BEEF-vdW on rev-vdW-DF2 geometries run on adsorbate-free Ir(111) surface, ordered monolayer of the thiol C11H25NS (R-SH → RS* + ½ H2, R = 11-aminoundecyl), 4.49 molecules/nm², 2 per cell (remark: not checked against measurements; a thicker slab probably binds a little more strongly) finished: grafting energy per molecule from the vapour onto the ungrafted surface (favourable when negative) = -2.09 eV
rev-vdW-DF2 run on adsorbate-free Al(111) surface, ordered monolayer of the thiol C4H10S (R-SH → RS* + ½ H2, R = butyl), 3.63 molecules/nm², 1 per cell (remark: not checked against measurements; a thicker slab binds a little more weakly) finished: grafting energy per molecule from the vapour onto the ungrafted surface (favourable when negative) = -1.51 eV, reaction energy per unit area relative to the uncoated surface and gas-phase molecules (negative = favorable) = -5.5 eV/nm²
rev-vdW-DF2 run on adsorbate-free Rh(111) surface, ordered monolayer of the phosphonic acid C8H19O3P (R-PO(OH)2 → RPO3H* + ½ H2, R = octyl), 4.6 molecules/nm², 2 per cell (remark: not checked against measurements) finished: grafting energy per molecule from the vapour onto the ungrafted surface (favourable when negative) = -2.06 eV, reaction energy per unit area relative to the uncoated surface and gas-phase molecules (negative = favorable) = -9.5 eV/nm², substrate work function before coating = 5.46 eV
r2SCAN+rVV10 on rev-vdW-DF2 geometries run on unpassivated (110) face of rutile-structured SnO2, ordered monolayer of the phosphonic acid C11H23O3P (R-PO(OH)2 → RPO3H* + H*, R = undec-10-enyl, H* on a surface anion), 2.33 molecules/nm², 1 per cell (remark: not checked against measurements; sensitive to the slab's thickness; protons moved, so the layer isn't quite the equation's product) finished: grafting energy per molecule from the vapour onto the ungrafted surface (favourable when negative) = -5.00 eV
r2SCAN+rVV10 on rev-vdW-DF2 geometries run on unpassivated (110) face of rutile-structured TiO2, ordered monolayer of the phosphonic acid C12H11O3P (R-PO(OH)2 → RPO3H* + H*, R = biphenyl-4-yl, H* on a surface anion), 3.49 molecules/nm², 2 per cell (remark: not checked against measurements; sensitive to the slab's thickness; protons moved, so the layer isn't quite the equation's product) finished: grafting energy per molecule from the vapour onto the ungrafted surface (favourable when negative) = -3.27 eV
rev-vdW-DF2 run on bare β-Ga2O3(010), ordered monolayer of the sulfonic acid C18H38O3S (R-SO3H → RSO3* + H*, R = octadecyl, H* on a surface anion), 2.91 molecules per nm², 2 per cell (remark: not checked against measurements; the uncoated surface has a lower, rebuilt form) finished: grafting energy per molecule from the vapour onto the ungrafted surface (favourable when negative) = -4.28 eV, reaction energy per unit area relative to the uncoated surface and gas-phase molecules (negative = favorable) = -12.4 eV/nm²
rev-vdW-DF2 run on bare WC(0001), ending in W, ordered monolayer of the carboxylic acid C19H38O2 (R-COOH → RCOO* + ½ H2, R = octadecyl), 4.55 molecules/nm², 1 per cell (remark: not checked against measurements; a carboxylate has bent over, and binds through its carbon too) finished: grafting energy per molecule from the vapour onto the ungrafted surface (favourable when negative) = -3.50 eV, reaction energy per unit area relative to the uncoated surface and gas-phase molecules (negative = favorable) = -15.9 eV/nm²
optB88-vdW on rev-vdW-DF2 geometries run on bare (10-10) surface of GaN, ordered monolayer of the sulfonic acid C12H26O3S (R-SO3H → RSO3* + H*, R = dodecyl, H* on a surface anion), 4.06 molecules/nm², 2 per cell (remark: not checked against measurements) finished: grafting energy per molecule from the vapour onto the ungrafted surface (favourable when negative) = -4.94 eV
optB88-vdW on rev-vdW-DF2 geometries run on adsorbate-free Cu(100) surface, ordered monolayer of the alcohol C10H5F17O (R-OH → RO* + ½ H2, R = 1H,1H,2H,2H-perfluorodecyl), 3.16 molecules/nm², 1 per cell (remark: not checked against measurements) finished: grafting energy per molecule from the vapour onto the ungrafted surface (favourable when negative) = -1.56 eV
BEEF-vdW on rev-vdW-DF2 geometries run on bare (110) surface of NiAl, ordered monolayer of the thiol C12H26S (R-SH → RS* + ½ H2, R = dodecyl), 3.46 molecules/nm², 2 per cell (remark: not checked against measurements) finished: grafting energy per molecule from the vapour onto the ungrafted surface (favourable when negative) = -1.50 eV, substrate work function before coating = 4.91 eV
rev-vdW-DF2 run on adsorbate-free Co(0001) surface, ordered monolayer of the carboxylic acid C7H5F9O2 (R-COOH → RCOO* + ½ H2, R = 1H,1H,2H,2H-perfluorohexyl), 3.17 molecules/nm², 1 per cell (remark: not checked against measurements) finished: grafting energy per molecule from the vapour onto the ungrafted surface (favourable when negative) = -1.42 eV, reaction energy per unit area relative to the uncoated surface and gas-phase molecules (negative = favorable) = -4.5 eV/nm², substrate work function before coating = 5.23 eV
rev-vdW-DF2 run on bare (10-10) surface of AlN, ordered monolayer of the alcohol C8H18O (R-OH → RO* + H*, R = octyl, H* on a surface anion), 4.32 molecules/nm², 2 per cell (remark: not checked against measurements) finished: grafting energy per molecule from the vapour onto the ungrafted surface (favourable when negative) = -3.71 eV, reaction energy per unit area relative to the uncoated surface and gas-phase molecules (negative = favorable) = -16.0 eV/nm²
BEEF-vdW on rev-vdW-DF2 geometries run on ZrO2(001) (monoclinic, clean surface), ordered monolayer of the sulfonic acid C12H26O3S (R-SO3H → RSO3* + H*, R = dodecyl, H* on a surface anion), 3.73 molecules/nm², 1 per cell (remark: not checked against measurements; the surface may rebuild to a lower form) finished: grafting energy per molecule from the vapour onto the ungrafted surface (favourable when negative) = -2.81 eV
rev-vdW-DF2 run on adsorbate-free Ru(0001) surface, ordered monolayer of the alkyne C12H5F17 (R-C≡CH → RCC* + ½ H2, R = 1H,1H,2H,2H-perfluorodecyl), 3.17 molecules/nm², 2 per cell (remark: not checked against measurements) finished: grafting energy per molecule from the vapour onto the ungrafted surface (favourable when negative) = -3.26 eV, reaction energy per unit area relative to the uncoated surface and gas-phase molecules (negative = favorable) = -10.4 eV/nm², substrate work function before coating = 5.35 eV
rev-vdW-DF2 run on bare α-Al2O3(0001), ordered monolayer of the carboxylic acid C12H25NO2 (R-COOH → RCOO* + H*, R = 11-aminoundecyl, H* on a surface anion), 3.41 molecules per nm², 2 per cell (remark: not checked against measurements) finished: grafting energy per molecule from the vapour onto the ungrafted surface (favourable when negative) = -3.24 eV, reaction energy per unit area relative to the uncoated surface and gas-phase molecules (negative = favorable) = -11.0 eV/nm²
BEEF-vdW on rev-vdW-DF2 geometries run on bare tetragonal SrTiO3(001), SrO-ended, ordered monolayer of the sulfonic acid C4H10O3S (R-SO3H → RSO3* + H*, R = butyl, H* on a surface anion), 3.3 molecules/nm², 1 per cell (remark: not checked against measurements) finished: grafting energy per molecule from the vapour onto the ungrafted surface (favourable when negative) = -2.97 eV
optB88-vdW on rev-vdW-DF2 geometries run on bare (110) surface of RuO2, ordered monolayer of the amine C4H11N (R-NH2 → RNH2*, R = butyl), 2.55 molecules/nm², 1 per cell (remark: not checked against measurements; r2SCAN+rVV10's magnetism here may be an artefact; without spin, though the layer may be magnetic) finished: grafting energy per molecule from the vapour onto the ungrafted surface (favourable when negative) = -2.62 eV
r2SCAN+rVV10 on rev-vdW-DF2 geometries run on adsorbate-free Ag(111) surface, ordered monolayer of the amine C12H27N (R-NH2 → RNH2*, R = dodecyl), 3.97 molecules/nm², 2 per cell (remark: not checked against measurements) finished: grafting energy per molecule from the vapour onto the ungrafted surface (favourable when negative) = -1.53 eV, substrate work function before coating = 4.55 eV
optB88-vdW on rev-vdW-DF2 geometries run on adsorbate-free Pt(111) surface, ordered monolayer of the phosphonic acid C10H6F17O3P (R-PO(OH)2 → RPO3* + H2, R = 1H,1H,2H,2H-perfluorodecyl), 3 molecules/nm², 1 per cell (remark: not checked against measurements) finished: grafting energy per molecule from the vapour onto the ungrafted surface (favourable when negative) = -1.01 eV
optB88-vdW on rev-vdW-DF2 geometries run on Si(111), with one OH on each top Si atom, ordered monolayer of the silanetriol C12H28O3Si (O-H* + R-Si(OH)3 → O-Si(OH)2R* + H2O, R = dodecyl), 3.13 molecules per nm², 2 per cell (remark: not checked against measurements; the silanes aren't cross-linked) finished: grafting energy per molecule from the vapour onto the ungrafted surface (favourable when negative) = -2.35 eV
optB88-vdW on rev-vdW-DF2 geometries run on clean hexagonal La2O3(0001) slab, ordered monolayer of the thiol C10H5F17S (R-SH → RS* + H*, R = 1H,1H,2H,2H-perfluorodecyl, H* on a surface anion), 3.74 molecules/nm², 2 per cell (remark: not checked against measurements; includes a rearrangement of the surface) finished: grafting energy per molecule from the vapour onto the ungrafted surface (favourable when negative) = -2.47 eV
BEEF-vdW on rev-vdW-DF2 geometries run on bare (110) surface of RuAl, ordered monolayer of the carboxylic acid C7HF5O2 (R-COOH → RCOO* + ½ H2, R = pentafluorophenyl), 3.19 molecules/nm², 2 per cell (remark: not checked against measurements; r2SCAN+rVV10's magnetism here may be an artefact) finished: grafting energy per molecule from the vapour onto the ungrafted surface (favourable when negative) = -1.50 eV, substrate work function before coating = 4.91 eV
rev-vdW-DF2 run on unpassivated (110) face of rutile-structured GeO2, ordered monolayer of the carboxylic acid C13H26O2 (R-COOH → RCOO* + H*, R = dodecyl, H* on a surface anion), 3.74 molecules/nm², 2 per cell (remark: not checked against measurements; sensitive to the slab's thickness) finished: grafting energy per molecule from the vapour onto the ungrafted surface (favourable when negative) = -2.87 eV, reaction energy per unit area relative to the uncoated surface and gas-phase molecules (negative = favorable) = -10.7 eV/nm²
optB88-vdW on rev-vdW-DF2 geometries run on bare Ta(110), ordered monolayer of the carboxylic acid C13H23F3O2 (R-COOH → RCOO* + ½ H2, R = 12,12,12-trifluorododecyl), 4.35 molecules per nm², 1 per cell (remark: not checked against measurements; a carboxylate has bent over, and binds through its carbon too) finished: grafting energy per molecule from the vapour onto the ungrafted surface (favourable when negative) = -4.73 eV